{"formula": "BiPTe2S", "sg": "P2/m", "xc": "r²SCAN+D3(BJ)", "density [g/cm³]": 6.202, "mean distance to the nearest neighbour [Å]": 2.687, "lattice constant a [Å]": 7.142, "lattice constant b [Å]": 4.008, "lattice constant c [Å]": 10.17, "β of the conventional cell [°]": 104.0}
{"formula": "ZnAu2Pt", "sg": "I-4m2, tetragonal", "xc": "DFT (r2SCAN)", "density [g/cm³]": 17.02, "mean distance to the nearest neighbour [Å]": 2.816, "lattice constant a [Å]": 4.027, "lattice constant c [Å]": 7.878, "mean distance from the Pt site to its 12 nearest neighbours [Å]": 2.827}
{"formula": "RuFe2Mn", "sg": "I4/mmm, tetragonal", "xc": "DFT-PBEsol", "density [g/cm³]": 10.19, "mean distance to the nearest neighbour [Å]": 2.488, "lattice constant a [Å]": 3.519, "lattice constant c [Å]": 7.046, "mean distance from the Ru site to its 12 nearest neighbours [Å]": 2.489}
{"formula": "Ti5C2N3", "sg": "P-6m2, hexagonal", "xc": "DFT (r2SCAN)", "density [g/cm³]": 5.013, "mean distance to the nearest neighbour [Å]": 2.157, "lattice constant a [Å]": 2.946, "lattice constant c [Å]": 13.46, "mean distance from the Ti site to its 6 nearest neighbours [Å]": 2.169}
{"formula": "Sn2PbS3", "sg": "P-3m1, trigonal", "xc": "DFT-PBEsol", "density [g/cm³]": 6.146, "mean distance to the nearest neighbour [Å]": 2.886, "lattice constant a [Å]": 4.098, "lattice constant c [Å]": 10.05, "mean distance from the S site to its 6 nearest neighbours [Å]": 2.899}
{"formula": "Ba3B2Hf3O12", "sg": "P-62m, hexagonal", "xc": "DFT (r2SCAN)", "density [g/cm³]": 6.758, "mean distance to the nearest neighbour [Å]": 1.875, "lattice constant a [Å]": 9.019, "lattice constant c [Å]": 4.049, "mean distance from the Hf site to its 6 nearest neighbours [Å]": 2.086}
{"formula": "Zn2IrMg", "sg": "I4/mmm, tetragonal", "xc": "DFT (r2SCAN)", "density [g/cm³]": 10.09, "mean distance to the nearest neighbour [Å]": 2.685, "lattice constant a [Å]": 3.797, "lattice constant c [Å]": 7.930, "mean distance from the Ir site to its 12 nearest neighbours [Å]": 2.725}
{"formula": "Zr2AgZn", "sg": "P4/mmm", "xc": "DFT (r2SCAN)", "density [g/cm³]": 7.742, "mean distance to the nearest neighbour [Å]": 2.919, "lattice constant a [Å]": 3.112, "lattice constant c [Å]": 7.878, "mean distance from the Ag site to its 12 nearest neighbours [Å]": 3.054}
{"formula": "Cd2Pb4SeTe5", "sg": "P3m1, trigonal", "xc": "DFT-PBEsol", "density [g/cm³]": 8.090, "mean distance to the nearest neighbour [Å]": 3.079, "lattice constant a [Å]": 4.414, "lattice constant c [Å]": 21.54, "mean distance from the Cd site to its 6 nearest neighbours [Å]": 2.994}
{"formula": "AgAl4ScSe8", "sg": "R3m, rhombohedral", "xc": "hybrid DFT (HSE06)", "density [g/cm³]": 4.694, "mean distance to the nearest neighbour [Å]": 2.491, "lattice constant a [Å]": 7.608, "lattice constant c [Å]": 18.90, "mean distance from Sc to its 4 nearest neighbours [Å]": 2.653, "mean distance from Al to its 4 nearest neighbours [Å]": 2.519}
{"formula": "Sc2RuAg2", "sg": "I4/mmm", "xc": "DFT (r2SCAN)", "density [g/cm³]": 7.623, "mean distance to the nearest neighbour [Å]": 2.806, "lattice constant a [Å]": 3.322, "lattice constant c [Å]": 16.06, "mean distance from the Ag site to its 14 nearest neighbours [Å]": 3.055}
{"formula": "CsK2Bi", "sg": "Immm", "xc": "DFT (r2SCAN)", "density [g/cm³]": 4.110, "mean distance to the nearest neighbour [Å]": 3.805, "lattice constant a [Å]": 6.213, "lattice constant b [Å]": 6.215, "lattice constant c [Å]": 8.790, "mean distance from the K site to its 6 nearest neighbours [Å]": 3.806}
{"formula": "Sc2MgO4", "sg": "Cmcm, orthorhombic", "xc": "DFT (r2SCAN)", "density [g/cm³]": 3.878, "mean distance to the nearest neighbour [Å]": 2.072, "lattice constant a [Å]": 3.003, "lattice constant b [Å]": 9.992, "lattice constant c [Å]": 10.17, "mean distance from the Sc site to its 6 nearest neighbours [Å]": 2.115}
{"formula": "Zr3Te", "sg": "P4/mmm", "xc": "DFT (r2SCAN)", "density [g/cm³]": 6.538, "mean distance to the nearest neighbour [Å]": 2.934, "lattice constant a [Å]": 4.149, "lattice constant c [Å]": 5.921, "mean distance from the Zr site to its 6 nearest neighbours [Å]": 2.943}
{"formula": "ordered RhCd0.5Mg1.5", "sg": "Cmmm, orthorhombic", "xc": "DFT (r2SCAN)", "density [g/cm³]": 6.662, "mean distance to the nearest neighbour [Å]": 2.691, "lattice constant a [Å]": 4.489, "lattice constant b [Å]": 13.40, "lattice constant c [Å]": 3.242, "mean distance from the Mg site to its 12 nearest neighbours [Å]": 2.893}
{"formula": "GaCuSTe", "sg": "I212121, orthorhombic", "xc": "DFT (r2SCAN)", "density [g/cm³]": 5.346, "mean distance to the nearest neighbour [Å]": 2.398, "lattice constant a [Å]": 5.655, "lattice constant b [Å]": 5.715, "lattice constant c [Å]": 11.26, "mean distance from the Ga site to its 4 nearest neighbours [Å]": 2.474}
{"formula": "ordered TiIn0.5Ga0.5", "sg": "P4/mmm, tetragonal", "xc": "DFT (r2SCAN)", "density [g/cm³]": 6.766, "mean distance to the nearest neighbour [Å]": 2.795, "lattice constant a [Å]": 2.897, "lattice constant c [Å]": 8.194, "mean distance from the Ga site to its 12 nearest neighbours [Å]": 2.806}
{"formula": "molybdenum trioxide (MoO3)", "sg": "P6322, hexagonal", "xc": "DFT (r2SCAN)", "density [g/cm³]": 5.076, "mean distance to the nearest neighbour [Å]": 1.903, "lattice constant a [Å]": 4.912, "lattice constant c [Å]": 4.506, "mean distance from the Mo site to its 6 nearest neighbours [Å]": 1.903, "experimental value": "MoO3 (molybdite, Pnma): density = 4.71 g/cm³ (299 K, X-ray density)"}
{"formula": "TiZrBa2Se6", "sg": "Fm-3m, cubic", "xc": "DFT (r2SCAN)", "density [g/cm³]": 5.383, "mean distance to the nearest neighbour [Å]": 2.759, "lattice constant a [Å]": 10.31, "mean distance from the Se site to its 2 nearest neighbours [Å]": 2.577}
{"formula": "ordered Al0.25Ga0.75Sb", "sg": "P-43m, cubic", "xc": "DFT (r2SCAN)", "density [g/cm³]": 5.177, "mean distance to the nearest neighbour [Å]": 2.659, "lattice constant a [Å]": 6.144, "mean distance from Ga to its 4 nearest neighbours [Å]": 2.658, "mean distance from Al to its 4 nearest neighbours [Å]": 2.667}
{"formula": "La2In3Ge", "sg": "Pmm2", "xc": "DFT (r2SCAN)", "density [g/cm³]": 6.884, "mean distance to the nearest neighbour [Å]": 2.904, "lattice constant a [Å]": 4.448, "lattice constant b [Å]": 4.682, "lattice constant c [Å]": 8.048, "mean distance from the In site to its 3 nearest neighbours [Å]": 2.704}
{"formula": "Sc2Ba3O6", "sg": "I4/mmm, tetragonal", "xc": "DFT (r2SCAN)", "density [g/cm³]": 5.385, "mean distance to the nearest neighbour [Å]": 2.212, "lattice constant a [Å]": 4.149, "lattice constant c [Å]": 21.41, "mean distance from the Sc site to its 5 nearest neighbours [Å]": 2.077}
{"formula": "ordered Zr2Ge0.5Si0.5", "sg": "I422, tetragonal", "xc": "DFT (r2SCAN)", "density [g/cm³]": 6.535, "mean distance to the nearest neighbour [Å]": 2.788, "lattice constant a [Å]": 6.648, "lattice constant c [Å]": 5.353, "mean distance from the Zr site to its 15 nearest neighbours [Å]": 3.232}
{"formula": "RuHf2", "sg": "P4/mmm, tetragonal", "xc": "DFT (r2SCAN)", "density [g/cm³]": 13.65, "mean distance to the nearest neighbour [Å]": 2.849, "lattice constant a [Å]": 3.235, "lattice constant c [Å]": 10.65, "mean distance from the Hf site to its 8 nearest neighbours [Å]": 2.953}
{"formula": "CaSr2Ba3F6", "sg": "C2/m, monoclinic", "xc": "DFT (r2SCAN)", "density [g/cm³]": 3.706, "mean distance to the nearest neighbour [Å]": 2.451, "lattice constant a [Å]": 7.667, "lattice constant b [Å]": 13.31, "lattice constant c [Å]": 6.991, "β of the conventional cell [°]": 111.3}
{"formula": "Mg4BeS5", "sg": "I-4m2, tetragonal", "xc": "DFT (r2SCAN)", "density [g/cm³]": 2.121, "mean distance to the nearest neighbour [Å]": 2.366, "lattice constant a [Å]": 3.852, "lattice constant c [Å]": 28.12, "mean distance from the Mg site to its 4 nearest neighbours [Å]": 2.432}
{"formula": "InGa2Al2N5", "sg": "R3m", "xc": "DFT (r2SCAN)", "density [g/cm³]": 5.329, "mean distance to the nearest neighbour [Å]": 1.930, "lattice constant a [Å]": 3.207, "lattice constant c [Å]": 39.70, "mean distance from the N site to its 4 nearest neighbours [Å]": 1.974}
{"formula": "Ta2MoSi", "sg": "P42/mmc", "xc": "DFT (r2SCAN)", "density [g/cm³]": 12.74, "mean distance to the nearest neighbour [Å]": 2.583, "lattice constant a [Å]": 5.033, "lattice constant c [Å]": 5.001, "mean distance from the Ta site to its 14 nearest neighbours [Å]": 2.918}
{"formula": "Sn2H3Br", "sg": "Cmcm, orthorhombic", "xc": "r²SCAN+rVV10", "density [g/cm³]": 4.898, "mean distance to the nearest neighbour [Å]": 2.205, "lattice constant a [Å]": 4.056, "lattice constant b [Å]": 13.01, "lattice constant c [Å]": 8.234, "mean distance from the H site to its first shell of neighbours [Å]": 2.360}
{"formula": "NbCa3N3", "sg": "Cmcm, orthorhombic", "xc": "DFT (r2SCAN)", "density [g/cm³]": 3.547, "mean distance to the nearest neighbour [Å]": 2.162, "lattice constant a [Å]": 8.763, "lattice constant b [Å]": 10.64, "lattice constant c [Å]": 5.127, "mean distance from the Nb site to its 3 nearest neighbours [Å]": 1.944}
{"formula": "RhMgSi", "sg": "P-62m, hexagonal", "xc": "DFT-PBEsol", "density [g/cm³]": 5.715, "mean distance to the nearest neighbour [Å]": 2.504, "lattice constant a [Å]": 6.270, "lattice constant c [Å]": 3.976, "mean distance from the Si site to its 12 nearest neighbours [Å]": 2.760}
{"formula": "PbGeO4", "sg": "Pnc2", "xc": "DFT (r2SCAN)", "density [g/cm³]": 8.335, "mean distance to the nearest neighbour [Å]": 1.880, "lattice constant a [Å]": 5.058, "lattice constant b [Å]": 4.757, "lattice constant c [Å]": 5.694, "mean distance from the Pb site to its 6 nearest neighbours [Å]": 2.156}